[rev-vdW-DF2] AlGaO₃ (space group Cm), under uniaxial strain of +1.5% in the [001] direction: effective mass of electrons = 0.32 m_0
[LAK] CdPb₅Te₆ (space group C2/m): effective mass of electrons = 0.18 m_0
[PBE+U] HfO₆Sr₂Zr (space group P4/m), same cell size and shape as Sr₂HfTiO₆: effective mass of electrons = 0.48 m_0
[rVV10] CdS (space group P63mc), on the lattice of CdSe: effective mass of electrons = 0.07 m_0 [expt.: unstrained CdS (wurtzite, P63mc): electron mass = 0.21 m_e (300 K)]
[PBEsol] MoO₆W (space group P4cc) (remark: doubtful): effective mass of electrons = 0.24 m_0
[revTPSS] Cd4Mn2S3Se3 (space group P3m1): effective mass of electrons = 0.09 m_0
[vdW-DF-C09] GeO₈Pb₂Si (space group C2/m): effective mass of electrons = 0.54 m_0
[revPBE+D3(BJ)] orthorhombic caustic soda: effective mass of electrons = 0.52 m_0
[PBEsol] GeSb₂Se₂Te₂, two-dimensional crystal, biaxially strained in plane by -0.75% (remark: doubtful): effective mass of electrons = 0.13 m_0
[PBEsol] lead(II) tellurite (space group P2₁/m), under uniaxial strain of -1% in the [010] direction (remark: doubtful): effective mass of electrons = 2.39 m_0
[PBE] CGe₂O₆ (space group C222), same cell size and shape as Si₂CO₆: effective mass of electrons = 0.52 m_0
[LDA] S₃Se₂Zn₅ (space group R3m), under uniaxial strain of -1.2% in the [1-100] direction: effective mass of electrons = 0.14 m_0
[PBE] Ba2Bi2O2Se3 (space group C2/m), -0.75% uniaxial strain along [010] (remark: doubtful: the result may have an error that comes from the set-up or the analysis): effective mass of electrons = 0.35 m_0
[PBEsol] Bi₂FeLaO₆ (space group R3), pressurized to 10 GPa (remark: doubtful): effective mass of electrons = 3.62 m_0
[r2SCAN] GeN₂OSi (space group Cc): effective mass of electrons = 0.43 m_0
[PBEsol] Ga2AlAs3 (space group Imm2), +2% biaxial strain in the (001) plane, other dimensions held: effective mass of electrons = 0.04 m_0